DFT results

## elementary step RuO₂* → RuO* + O* on N-covered Ru(0001) with 5.9 preadsorbed N atoms per nm², periodic surface cell of 1.02 square nanometres
harmonic transition-state theory on optB88-vdW//rev-vdW-DF2 results
remark: the same calculation in rev-vdW-DF2 missed its lab check on clean surfaces' barriers
log10 of the forward rate constant in s⁻¹ (200 °C): 7.8
log10 of the forward rate constant in s⁻¹ (300 °C): 8.7
log10 of the forward rate constant in s⁻¹ (400 °C): 9.2
log10 of the backward rate constant in s⁻¹ (300 °C, per site at unit coverages): 5.8